First-principles data

AlN, Ag substitutional on Al, charge -1, spin 1/2, about C3v symmetry, nucleus: N with 3 Al at 1.86 to 1.87 Å and 1 Ag at 2.14 Å, with the most spin
functional: hybrid DFT (HSE06)
isotropic ¹⁴N hfcc: 21.5 MHz
axial part b of the ¹⁴N hyperfine interaction (A∥ = a_iso + 2b): 18.8 MHz
C_Q(¹⁴N): 3.48 MHz
η: 0.00
site spin magnetisation (Voronoi-cell integration): 0.372 electrons
integrated s spin density inside the atomic PAW sphere: 0.012 electrons

Rh atom dissolved interstitially in amorphous GeS2, averaged over cells with only the lowest-energy site of each counted
functional: DD-PBE0 on r2SCAN geometries
remark: not checked against measurements; a learned potential made the glass; the guest binds to a flaw of the glass in some cells
(+/0) donor level above the valence band: 1.18 eV
acceptor ionization energy (0/-): 1.42 eV

gaseous InBr3(PMe3), name: tribromo(trimethylphosphine)indium
functional: binary-encounter-Bethe (BEB) theory on Hartree-Fock orbitals with an ωB97M-V threshold
remark: this method missed its lab check
maximum total electron ionization cross section σ_max: 26.7 Å²

a single Pt adatom on Zn(0001)
functional: transition-state theory on RPBE
remark: the same calculation in r2SCAN+rVV10 missed its lab check on barriers; the adatom is metastable, as it's lower once it enters or rearranges the surface; the prefactor is assumed, and may be tenfold off
adatom hop rate per path along the easy diffusion direction at 25 °C: 9.7e+09 s⁻¹
adatom hop rate per path along the easy diffusion direction at 100 °C: 4.5e+10 s⁻¹
adatom hop rate per path along the easy diffusion direction at 250 °C: 2.7e+11 s⁻¹

H2F3⁻ attack on a Si(CH3)2(NH2)-NHSiH3 cluster representing SiCN with Si–N bond rupture in aqueous medium, extra explicit waters: 3, etchant: 1 M, mechanism: associative
functional: r2SCAN-D4/SMD//B3LYP-D4
remark: this method missed its lab check
Gibbs free energy change for forming the third intermediate (adduct) from the isolated reactants at 25 °C: -19.8 kJ/mol
Gibbs free energy change from the separated reactants to the product complex at 25 °C: -64.1 kJ/mol

amorphous indium zinc oxide with an atomic In:Zn ratio of 1:3, In atom (bonded to 4 O; to 5 O without the defect; 2.39 Å from the defect) at an O vacancy (charge +2; the missing O was bonded to 1 In and 3 Zn; nearest metals Zn at 2.4 Å, In at 2.4 Å, Zn at 2.5 Å, Zn at 2.7 Å and Zn at 2.9 Å)
functional: HSE06 on r2SCAN geometries
remark: such values missed their lab check, which had only other elements; a learned potential made the glass; the sign means little, as η is near 1
¹¹⁵In NQCC (C_Q): -251 MHz

H-terminated Si(110) except at the reaction site, reaction Br* + H* → HBr(g) (recombinative desorption) at two top atoms that face each other across a trough (Si-Br and Si-H), 1.25 nm² supercell
functional: RPBE//r2SCAN+rVV10
remark: r2SCAN+rVV10 missed its lab check on barriers; no saddle was found
activation energy: 2.62 eV

α-cristobalite SiO2(101) with 4.9 single silanols per nm², reaction O-Fe(iPr-amd)* + H2S → O-Fe(SH)* + HiPr-amd (co-reactant's ligand exchange; following O-H* + Fe(iPr-amd)2 → O-Fe(iPr-amd)* + HiPr-amd; the grafted Fe is bonded to one O and one OH of the surface; iPr-amd = N,N'-diisopropylacetamidinato), 1.63 nm² cell
functional: transition-state theory on ωB97M-V//r2SCAN+rVV10
remark: r2SCAN+rVV10 missed its lab check on barriers; the products lie above the transition state
log₁₀ of the first-order rate constant for reaction from the adsorbed state, in s⁻¹, at 400 °C: 10.6

the aqueous cleavage of the Si-N bond of Si(NH2)3-N(SiH3)2 (a cluster model of silicon nitride) by water (helped by H3PO4), 3 further explicit waters, etchant at 1 mol/L, an alternative to the lowest path found, associative path
functional: ωB97M-V/SMD//B3LYP-D4
remark: this method missed its lab check; ωB97M-V's Si-N barriers are far below those from measured etch rates
maximum Gibbs energy rise from the reactants or any minimum to a later transition state at 25 °C: 62.4 kJ/mol

monoclinic (P21/c) ZrO2 with Sr on 3.12% of the cation sites and Nb on 6.25% of the cation sites, stress-free, one quasi-random Zr29Nb2SrO64 cell
functional: hybrid DFT (HSE06)
mean static k value at fixed strain: 20.6
lowest principal clamped static permittivity ε^S: 16.8
intermediate principal component of the static permittivity tensor (clamped): 21.5
largest principal static relative permittivity ε^S: 23.5

amorphous InGaZnO_x (In/Ga/Zn molar ratio 2/1/2), O atom (of a hydroxyl; neighbours Ga at 1.96 Å (which has 5 O), In at 2.26 Å (6 O), In at 2.26 Å (6 O); H at 1.004 Å; 1.0 Å from the defect) at interstitial H (charge +1; as a hydroxyl; nearest metals Ga at 2.5 Å, Ga at 2.5 Å, Zn at 2.6 Å, In at 2.7 Å and In at 2.7 Å), spectrum broadened by 1 eV, photon energies calibrated using the experimental ZnO peak
functional: LAK with a full core hole on r2SCAN geometries
remark: not checked against measurements; a learned potential made the glass; includes a lasting rearrangement of the glass
O K-edge absorption cross section at the 1st of 2 peaks: 0.84 Mb
oxygen K-edge photoabsorption cross section at peak 2 of 2: 1.54 Mb

amorphous InGaZnO_x (In/Ga/Zn molar ratio 5/1/6), O atom (bonded to 3 In; 2.62 Å from the defect) at interstitial H (charge -1; as H on metal; nearest metals Zn at 1.6 Å, In at 2.6 Å, Zn at 2.7 Å, Ga at 3.1 Å and Zn at 3.1 Å)
functional: HSE06 on r2SCAN geometries
remark: such values missed their lab check; a learned potential made the glass; usually not the lowest form at this charge; includes a lasting rearrangement of the glass
¹⁷O quadrupolar coupling constant C_Q: 5.38 MHz

amorphous InGaZnO4 quenched at 3 K/ps, O atom (bonded to 1 In, 1 Ga and 2 Zn; 2.91 Å from the defect) at an O vacancy (charge +2; the missing O was bonded to 2 In and 1 Ga; nearest metals Ga at 2.3 Å, In at 2.5 Å, Zn at 2.6 Å, In at 2.9 Å and Zn at 3.2 Å)
functional: HSE06 on r2SCAN geometries
remark: such values missed their lab check; a learned potential made the glass; includes a lasting rearrangement of the glass
¹⁷O quadrupolar coupling constant C_Q: 4.64 MHz

loss of the cyclo-CCHCHCHCHCH ligand from W(cyclo-CCHCHCHCHCH)(C6H6)* to the W(110) surface, leaving W(C6H6)*
functional: harmonic transition-state theory on optB88-vdW//rev-vdW-DF2
remark: the same calculation in rev-vdW-DF2 missed its lab check on barriers; an adsorbate's ring lies on the surface, and has nearly left its metal
lg(k_fwd/s⁻¹) at 200 °C: 4.1
lg(k_fwd/s⁻¹) at 300 °C: 5.8
lg(k_fwd/s⁻¹) at 400 °C: 7.0
base-10 logarithm of the per-site reverse rate constant in s⁻¹ at 300 °C and unit coverages: 8.0

HfO2:La (Pca2₁, 6.25% cation-site substitution, 1.56% of O sites vacant for charge balance), biaxially strained (-3%) (111) film, single Hf30La2O63 SQS, coherent polarization reversal by exchange of the polar and nonpolar spacer layers
functional: DFT-PBEsol
remark: the same calculation in r2SCAN+rVV10 missed its lab check; real films switch at far lower fields
intrinsic coercive field from max. dE/dP along the path, forward switching: 8.3 MV/cm
intrinsic coercive field from max. dE/dP along the path, backward switching: 6.3 MV/cm

AlH(CH3)2* ⟶ AlH(CH3)* + CH3* on Al/Ni-terminated NiAl(110) with an iPr-amd areal density of 1.2 per nm², 1.64 nm² cell, iPr-amd: N,N'-diisopropylacetamidinate
functional: rev-vdW-DF2
d(Al–C) at the transition state for the bond being cleaved: 2.88 Å
modulus of the imaginary harmonic frequency of the transition structure on a rigid slab: 89 1/cm
Bader charge on the adsorbate in the transition state (net): -0.09 e
change in forward activation energy on including zero-point energy: 0.00 eV